Computed values

- Lu₂TlF₇(100) surface (space group No. 65), slab thickness = 6.9 Å: HSE mean nearest-neighbour (NN) spacing 2.214 angstrom, z_max − z_min of the slab's atomic positions 6.304 angstrom, separation of the closest pair of atoms 2.075 angstrom
- Cs₄Tl₄Te₄SeS (space group No. 2): r²SCAN ρ 5.393 g/cm3, mean nearest-neighbour (NN) spacing 3.042 angstrom, a 8.334 angstrom, unit-cell edge length b 8.668 angstrom, c-axis length 9.778 angstrom, mean S–neighbor distance (2 nearest neighbors) 2.644 angstrom
- In₂Te(0001) surface (space group No. 164), slab thickness = 22.1 Å: GGA-PBEsol E_surf 0.39 J/m2
- inverse Heusler Mn2CoGe (space group F-43m): PBEsol+DMFT largest screened d-shell local moment in the paramagnetic phase 2.790 μB, largest instantaneous d-electron local moment 3.112 μB
- MnFe₂Ga₃ (space group No. 65), Co_Fe defect, 1 out of 12: HSE ΔE_sub -0.20 eV
- Hf₃TiAl₈ (space group No. 160): GGA-PBEsol density of states within about 0.4 eV of the Fermi energy 0.412 states/eV per atom
- Pt2CuAl (space group P4/mmm), Rh substituting for Pt, 1 in 16: r²SCAN a 3.968 angstrom, c-axis length 3.482 angstrom, mean distance between the dopant and its 12 nearest neighbours 2.680 angstrom, change in average atomic volume -0.342 %
- Y₂ScAs₂ (space group No. 127): HSE density of states within about 0.4 eV of the Fermi energy 0.583 states/eV per atom
- CaTaIr(100) surface (space group No. 129), slab thickness = 8.9 Å: GGA-PBEsol density of states within about 0.2 eV of the Fermi energy 1.086 states/eV per atom
- Si₆CGe₅ (space group No. 6), Sn_Ge defect (site 2 of 5), 1 out of 20: LDA density of states within about 0.4 eV of the Fermi energy 0.082 states/eV per atom
- Pd₈Te (space group No. 139): HSE calculated band gap 0.00 eV
- ZrMnGe(001) surface (space group No. 139), slab thickness = 13.5 Å: r²SCAN mean nearest-neighbour (NN) spacing 2.686 angstrom, z_max − z_min of the slab's atomic positions 11.43 angstrom, separation of the closest pair of atoms 2.634 angstrom
- Pt2Sn3 (space group P63/mmc), Ge substituting for Pt, 6.25% Ge: r2SCAN+SOC density of states within about 0.4 eV of the Fermi energy 0.311 states/eV per atom
- Ti3In (space group Fm-3m): LDA density of states within about 0.4 eV of the Fermi energy 1.610 states/eV per atom, near-EF spin polarization -6.27 %, maximum local spin moment 0.858 μB
- Mg2ZrO4 (space group C2/m): r²SCAN electron effective mass 0.83 m_0
- Sc₂CoPt₃Si₄ (space group No. 115): HSE density of states within about 0.4 eV of the Fermi energy 0.323 states/eV per atom
- K₂LiInAs₂(010) surface (space group No. 64), slab thickness = 7.8 Å: HSEsol VBM depth below vacuum 2.16 eV
- Ti₃RhPt₂(110) surface (space group No. 123), slab thickness = 8.0 Å: WC (remark: doubtful: it includes the strain energy of another functional's geometry) E_surf 2.46 J/m2
- TiTa₂NbC₄ (space group No. 99): r²SCAN a 3.140 angstrom, c-axis length 8.875 angstrom, ρ 10.45 g/cm3, mean nearest-neighbour (NN) spacing 2.181 angstrom, separation of the closest pair of atoms 2.134 angstrom
- Sc₂S₃ (space group No. 70), Sb_S defect (site 2 of 2), 1 out of 24: r²SCAN a 7.467 angstrom, unit-cell edge length b 10.42 angstrom, c-axis length 22.25 angstrom, mean distance between the dopant and its 4 nearest neighbours 2.911 angstrom, change in average atomic volume 1.256 %
- hexagonal La2O3 (space group P-3m1), V substituting for La, 1 in 18: GGA-PBEsol total magnetization of the cell 2 μB
- FeRh₂Pt (space group No. 123): r2SCAN+rVV10 density of states within about 0.4 eV of the Fermi energy 0.710 states/eV per atom, near-EF spin polarization 8.68 %, maximum local spin moment 3.437 μB
- TiS3, neutral S-on-Ti antisite in a sheet, 32-atom cell: WC (remark: doubtful) E_vac − E_CBM 4.94 eV
- V7Ru (space group I4/mmm), (100) surface, 6.3 Å film: HSE12 density of states within about 0.2 eV of the Fermi energy 0.737 states/eV per atom